r²SCAN-D4//PBE0-D3(BJ) predicts that the gas-phase reaction W(C6H6)2 → W(C6H6) + C6H6 (remark: not checked against measurements; a ground state's spin is unsure) has a bond dissociation enthalpy at 298 K of 385.3 kJ mol⁻¹. PBE0-D3(BJ) predicts that the gas-phase reaction GaH2(NMe2) → GaH(NMe2) + H (remark: not checked against measurements) has a bond dissociation enthalpy at 298 K of 330.2 kJ mol⁻¹ and an entropy change of the reaction at 298 K and 1 bar of 124 J/(mol K). ωB97M-V//PBE0-D3(BJ) gives the gas-phase reaction TiCl4(NH2Me) → TiCl4 + MeNH2 (remark: not checked against measurements) a bond dissociation enthalpy at 298 K of 79.0 kJ mol⁻¹, a ΔG (298 K, 1 bar) of 33 kJ mol⁻¹, a ΔG (500 K, 1 bar) of 1 kJ mol⁻¹ and a ΔG (700 K, 1 bar) of -30 kJ mol⁻¹. ωB97M-V//PBE0-D3(BJ) predicts that the gas-phase reaction ZnEt → Zn + Et has a bond dissociation enthalpy at 298 K of 45.2 kJ mol⁻¹, a ΔG (298 K, 1 bar) of 10 kJ mol⁻¹, a ΔG (500 K, 1 bar) of -13 kJ mol⁻¹ and a ΔG (700 K, 1 bar) of -37 kJ mol⁻¹. ωB97M-V//PBE0-D3(BJ) predicts that the gas-phase reaction ScCl2(NH2) → ScCl2 + NH2 (remark: not checked against measurements) has a bond dissociation enthalpy at 298 K of 419.2 kJ mol⁻¹, a ΔG (298 K, 1 bar) of 374 kJ mol⁻¹, a ΔG (500 K, 1 bar) of 342 kJ mol⁻¹ and a ΔG (700 K, 1 bar) of 312 kJ mol⁻¹. ωB97M-V//PBE0-D3(BJ) predicts that the gas-phase reaction GeBr3 → GeBr2 + Br has a bond dissociation enthalpy at 298 K of 132.3 kJ mol⁻¹, a ΔG (298 K, 1 bar) of 95 kJ mol⁻¹, a ΔG (500 K, 1 bar) of 68 kJ mol⁻¹ and a ΔG (700 K, 1 bar) of 42 kJ mol⁻¹. ωB97M-V//PBE0-D3(BJ) predicts that the gas-phase reaction Si(NMe2)4 → Si(NMe2)3 + NMe2 (remark: not checked against measurements) has a bond dissociation enthalpy at 298 K of 422.7 kJ mol⁻¹, a ΔG (298 K, 1 bar) of 355 kJ mol⁻¹, a ΔG (500 K, 1 bar) of 309 kJ mol⁻¹ and a ΔG (700 K, 1 bar) of 265 kJ mol⁻¹. CCSD(T)//PBE0-D3(BJ) gives the gas-phase reaction NbOBr3 → NbOBr2 + Br (remark: not checked against measurements) a bond dissociation enthalpy at 298 K of 366.3 kJ mol⁻¹. CCSD(T)//PBE0-D3(BJ) predicts that the gas-phase reaction AsH2(OMe) → AsH2 + OMe (remark: not checked against measurements) has a bond dissociation enthalpy at 298 K of 278.6 kJ mol⁻¹. ωB97M(2)//PBE0-D3(BJ) gives the gas-phase reaction Sn(dmp)2 → Sn(dmp) + dmp (dmp: 3-dimethylaminopropyl) (remark: not checked against measurements) a bond dissociation enthalpy at 298 K of 272.3 kJ mol⁻¹. CCSD(T)//PBE0-D3(BJ) gives the gas-phase reaction IrCp(CO)(py) → IrCp(py) + CO (py: pyridine) (remark: not checked against measurements) a bond dissociation enthalpy at 298 K of 100.4 kJ mol⁻¹. ωB97M-V//PBE0-D3(BJ) predicts that the gas-phase reaction CdCl2 → CdCl + Cl has a bond dissociation enthalpy at 298 K of 388.5 kJ mol⁻¹, a ΔG (298 K, 1 bar) of 348 kJ mol⁻¹, a ΔG (500 K, 1 bar) of 319 kJ mol⁻¹ and a ΔG (700 K, 1 bar) of 290 kJ mol⁻¹. ωB97M-V//PBE0-D3(BJ) gives the gas-phase reaction TeH(NEtMe) → TeH + NEtMe (remark: not checked against measurements; spin-orbit coupling is treated only roughly) a bond dissociation enthalpy at 298 K of 159.7 kJ mol⁻¹, a ΔG (298 K, 1 bar) of 112 kJ mol⁻¹, a ΔG (500 K, 1 bar) of 80 kJ mol⁻¹ and a ΔG (700 K, 1 bar) of 49 kJ mol⁻¹. r²SCAN-D4//PBE0-D3(BJ) gives the gas-phase reaction Nb(iBu)Cl4 → NbCl4 + iBu (remark: not checked against measurements) a bond dissociation enthalpy at 298 K of 151.4 kJ mol⁻¹. PBE0-D3(BJ) gives the gas-phase reaction Ru(cod)(CO)3 → Ru(CO)3 + cod (cod: 1,5-cyclooctadiene) (remark: not checked against measurements) a bond dissociation enthalpy at 298 K of 241.9 kJ mol⁻¹ and an entropy change of the reaction at 298 K and 1 bar of 202 J/(mol K). PBE0-D3(BJ) gives the gas-phase reaction Ir(hfac)(cod) → Ir(cod) + hfac (cod: 1,5-cyclooctadiene, hfac: hexafluoroacetylacetonato) (remark: not checked against measurements) a bond dissociation enthalpy at 298 K of 514.6 kJ mol⁻¹ and an entropy change of the reaction at 298 K and 1 bar of 235 J/(mol K). ωB97M(2)//PBE0-D3(BJ) gives the gas-phase reaction Ga(OH)3 → Ga(OH)2 + OH (remark: not checked against measurements) a bond dissociation enthalpy at 298 K of 428.3 kJ mol⁻¹. PBE0-D3(BJ) gives the gas-phase reaction PMe2(vinyl) → PMe2 + vinyl (remark: not checked against measurements) a bond dissociation enthalpy at 298 K of 338.0 kJ mol⁻¹ and an entropy change of the reaction at 298 K and 1 bar of 178 J/(mol K). CCSD(T)//PBE0-D3(BJ) gives the gas-phase reaction SnCl2 → SnCl + Cl (remark: spin-orbit coupling is treated only roughly) a bond dissociation enthalpy at 298 K of 372.3 kJ mol⁻¹. PBE0-D3(BJ) predicts that the gas-phase reaction In(NH2)(NMe2)2 → In(NH2)(NMe2) + NMe2 (remark: not checked against measurements) has a bond dissociation enthalpy at 298 K of 213.6 kJ mol⁻¹ and an entropy change of the reaction at 298 K and 1 bar of 172 J/(mol K). ωB97M(2)//PBE0-D3(BJ) gives the gas-phase reaction TaCl4I → TaCl4 + I a bond dissociation enthalpy at 298 K of 210.4 kJ mol⁻¹. CCSD(T)//PBE0-D3(BJ) gives the gas-phase reaction Ta(NtBu)(NH2)3 → Ta(NtBu)(NH2)2 + NH2 (remark: not checked against measurements) a bond dissociation enthalpy at 298 K of 423.9 kJ mol⁻¹. ωB97M-V//PBE0-D3(BJ) predicts that the gas-phase reaction SbH2(NH2) → SbH2 + NH2 (remark: not checked against measurements) has a bond dissociation enthalpy at 298 K of 253.4 kJ mol⁻¹, a ΔG (298 K, 1 bar) of 210 kJ mol⁻¹, a ΔG (500 K, 1 bar) of 181 kJ mol⁻¹ and a ΔG (700 K, 1 bar) of 152 kJ mol⁻¹. PBE0-D3(BJ) predicts that the gas-phase reaction TeH(CF3) → TeH + CF3 (remark: spin-orbit coupling is treated only roughly) has a bond dissociation enthalpy at 298 K of 203.1 kJ mol⁻¹ and an entropy change of the reaction at 298 K and 1 bar of 144 J/(mol K).